crystal, system, functional, remark, ionisation energy [eV]
ordered Hf0.5Zr0.5SnS4, ultrathin sheet, DFT-PBEsol, -, 6.50
HgSnS2, sheet, DFT-PBE, doubtful, 5.42
WSSe, "ultrathin sheet, in-plane strain: +1%, biaxial", DFT-PBE, doubtful, 5.78
MoSeTe, "ultrathin sheet, in-plane strain: +1.2%, biaxial", DFT-PBEsol, -, 5.13